[HISS] interstitial H near the interface of SiO2 on Si(001) under 1.5% biaxial tension, 0.4 Å into the amorphous SiO2 from interface 1, bonded to 1 Si at charge +1, bonded to 1 H at charge -1 (remark: one site in one model; one charge is only metastable; includes a wider rearrangement of the stack; the defect moves or rebonds away from this site; not converged with the cell's size; its depth differs with its charge; the same calculation in HSE06 missed its lab check): (+1/-1) charge transition level above the Si VBM = 1.29 eV